Q: What does r2SCAN+rVV10 give for Fm-3m LiI (100)/P-4m2 InGaAs2 (001) [zincblende (100)], fit 2?
A: The W_sep is 0.506 J/m^2, the closest atomic contact across the interface is 2.80 Å and the interface dipole (ID) is -0.388 eV.

Q: What does r2SCAN+rVV10 give for Fm-3m BaSe (100)/P-42_1m BaS3 (001)?
A: The W_sep is 0.312 J/m^2, the closest atomic contact across the interface is 3.24 Å and the interface dipole (ID) is -0.185 eV.

Task: estimate the r2SCAN+rVV10 result for P6_3/mmc Co (0001)/R-3m PdCoO2 (0001).
Answer: W_sep 4.93 J/m^2, closest atomic contact across the interface 2.36 Å and ΔΦ (Co relative to PdCoO2) 0.647 eV

Task: estimate the r2SCAN+rVV10 result for Pnma La2TiO5 (001)/F-43m SiC (110).
Answer: W_sep 2.20 J/m^2, closest atomic contact across the interface 1.64 Å and interface dipole (ID) -2.75 eV

Q: What does r2SCAN+rVV10 give for Fm-3m ScSb (100)/P4_2/mnm SnO2 (110) (remark: this method failed a lab check: work of separation)?
A: The W_sep is 1.20 J/m^2.

Q: What does r2SCAN+rVV10 give for Fm-3m NaI (110)/C2/c Y2SiO5 (10-1)?
A: The W_sep is 0.574 J/m^2, the closest atomic contact across the interface is 2.27 Å and the interface dipole (ID) is -0.214 eV.

Q: What does r2SCAN+rVV10 give for Fm-3m PbF2(110) on P63/mmc InGaO3(11-20)?
A: The W_sep is 1.01 J/m^2, the closest atomic contact across the interface is 1.93 Å and the interface dipole (ID) is -0.265 eV.

Task: estimate the r2SCAN+rVV10 result for P4/mmm NbRu (101)/F-43m ZnS (110) (remark: this method failed a lab check: work of separation).
Answer: W_sep 2.03 J/m^2

Q: What does r2SCAN+rVV10 give for P6_3/mmc Re (0001)/Fm-3m Pt (111)?
A: The W_sep is 6.05 J/m^2, the closest atomic contact across the interface is 2.71 Å and the ΔΦ (Re relative to Pt) is -0.824 eV.

Task: estimate the r2SCAN+rVV10 result for P-31m Ta2N (10-10)/F-43m BN (110) (remark: this method failed a lab check: work of separation).
Answer: W_sep 2.32 J/m^2

Task: estimate the r2SCAN+rVV10 result for I4/mmm In(101) on Fd-3m ZnGa2O4(111) (remark: this method failed a lab check: work of separation).
Answer: W_sep 2.08 J/m^2

Q: What does r2SCAN+rVV10 give for C2/m Pt3Si(11-1) on P4/mmm TiAlN2(001) [rock salt (100)]?
A: The W_sep is 3.12 J/m^2, the closest atomic contact across the interface is 2.11 Å and the ΔΦ (Pt3Si relative to TiAlN2) is 3.58 eV.

Q: What does r2SCAN+rVV10 give for Pca2_1 Bi2MoO6 (120)/4H SiC (11-20)?
A: The W_sep is 1.44 J/m^2, the closest atomic contact across the interface is 1.64 Å and the interface dipole (ID) is -0.538 eV.

Task: estimate the r2SCAN+rVV10 result for Pm-3m ScPd3 (100)/Ima2 Ba2In2O5 (100) (remark: this method failed a lab check: work of separation).
Answer: W_sep 2.74 J/m^2

Q: What does r2SCAN+rVV10 give for I4/m Ti5Te4(110) on P42/mnm SnO2(101) (remark: this method failed a lab check: work of separation)?
A: The W_sep is 1.49 J/m^2.

Q: What does r2SCAN+rVV10 give for Immm RbO(011) on Immm CsO(010), fit 3?
A: The W_sep is 0.242 J/m^2, the closest atomic contact across the interface is 2.70 Å and the interface dipole (ID) is -0.000362 eV.